DFT results

1. Ge2As2STe4 (Cm), on the lattice of Ge2In2STe4: MS2 density of states within about 0.2 eV of the Fermi energy 0.140 states/eV per atom
2. PbSi₃C₂Ge₂ (Cmm2, #35): DFT-PBEsol density of states within about 0.2 eV of the Fermi energy 0.269 states/eV per atom
3. gallium antimonide, two-dimensional structure: DFT-PBEsol density of states within about 0.2 eV of the Fermi energy 0.408 states/eV per atom
4. alpha-Sn (Fd-3m): SCAN density of states within about 0.2 eV of the Fermi energy 0.071 states/eV per atom
5. Nb₃TaC₄ (P6̄m2, #187), (0001) biaxial strain, ε = +1.6%: DFT-r2SCAN (remark: doubtful) density of states within about 0.2 eV of the Fermi energy 0.443 states/eV per atom
6. TiTaS2Te2 (P-6m2), at 1 GPa: DFT-r2SCAN density of states within about 0.2 eV of the Fermi energy 0.712 states/eV per atom
7. AlNbTiC (P3̄m1, #164), +1.5% biaxial strain in (0001), no Poisson relaxation: DFT-PBE density of states within about 0.2 eV of the Fermi energy 0.321 states/eV per atom
8. Pt₂GeSi (Pmc2₁, #26): optB88-vdW density of states within about 0.2 eV of the Fermi energy 0.252 states/eV per atom
9. B32 GaLi: DFT (LDA) density of states within about 0.2 eV of the Fermi energy 0.182 states/eV per atom, Fermi velocity averaged over the Fermi surface 5.117 10⁵ m/s
10. NiPtFe₆ (P4/mmm, #123), -2.25% biaxial strain in (110), no Poisson relaxation: DFT (LDA) density of states within about 0.2 eV of the Fermi energy 1.163 states/eV per atom, spin polarization near the Fermi level -41.63 %, maximum spin magnetic moment on a single atom 2.562 μ_B
11. CsCl-type InRh: SCAN density of states within about 0.2 eV of the Fermi energy 0.516 states/eV per atom, Fermi velocity averaged over the Fermi surface 3.944 10⁵ m/s
12. BiSnCuAu (P3m1, #156): DFT-PBE density of states within about 0.2 eV of the Fermi energy 0.448 states/eV per atom
13. vanadium disulfide (P3̄m1, #164): DFT (LDA) density of states within about 0.2 eV of the Fermi energy 0.647 states/eV per atom, Fermi velocity averaged over the Fermi surface 3.629 10⁵ m/s
14. Pt₃SSe₅ (P3m1, #156), +3% biaxial strain in (0001), no Poisson relaxation: rev-vdW-DF2 density of states within about 0.2 eV of the Fermi energy 0.226 states/eV per atom, total energy per atom referenced to zero strain 25.11 meV per atom, average in-plane stress (tensile positive) 6.289 GPa
15. orthorhombic platinum silicide (Pnma, #62), (001) biaxial strain, ε = -1.2%: DFT-PBE density of states within about 0.2 eV of the Fermi energy 0.254 states/eV per atom, total energy per atom referenced to zero strain 3.849 meV per atom, average in-plane stress (tensile positive) -3.145 GPa
16. NiZrSi₂ (Pmn2₁, #31): DFT-PBE density of states within about 0.2 eV of the Fermi energy 0.308 states/eV per atom